DFT results

Calculations on a complex of carbon at an interstitial site and indium at a substitutional site (C_i–In_Si) in c-silicon (charge 0, spin 1/2, about Cs symmetry, nucleus: Si with 1 C at 1.80 Å, 3 Si at 2.33 to 2.48 Å and 1 In at 3.02 Å, 1.8 Å from the atom with the most spin) with PBEsol on HSE06 geometries (remark: sensitive to the k-mesh) yield a net spin on the atom (in its Voronoi cell) of 0.007 electrons. Calculations on a complex of a carbon monovacancy and a boron substitutional on carbon (VC–BC) in 4H-silicon carbide (4H polytype, charge 0, spin 1/2, on the quasi-cubic site of C and the quasi-cubic site of C, about C1 symmetry, nucleus: Si with 3 C at 1.87 to 1.92 Å, 3.21 Å from the atom with the most spin) with r2SCAN on HSE06 geometries yield a net spin on the atom (in its Voronoi cell) of 0.175 electrons. Calculations on interstitial H in monoclinic HfO2 [P21/c] (charge 0, spin 1/2, about C1 symmetry, nucleus: Hf with 7 O at 2.05 to 2.26 Å and 1 H at 2.13 Å, 2.13 Å from the atom with the most spin) with r2SCAN on HSE06 geometries (remark: this charge is never the stable one) yield a net spin on the atom (in its Voronoi cell) of 0.047 electrons.